Calculated properties

We ran PET-OMat-S (machine-learned potential) on the (110) surface plane of NaCl-type GdP (slab thickness = 10.0 Å) and found that its γ_surf is 1.3 J m-2.